DFT results

In2Ga2AsSb3 in Pm, no. 6
functional: PET-OMat-S+D3(BJ) (machine-learned potential)
enthalpy of formation: -0.08 eV per atom

ZnMnO2 in P3m1, no. 156, AFM, alternating (10-10) planes
functional: PBEsol
magnetic moment per atom: 0.00 μ_B/atom

ordered Ge0.75Si0.25 in P-6m2, no. 187, uniaxial [0001] strain of -2%
functional: PET-OMAD-S (machine-learned potential)
average volume per atom: 21.7 Å³/atom

In3PAsSb in Imm2, no. 44
functional: r²SCAN
bulk modulus B: 54 GPa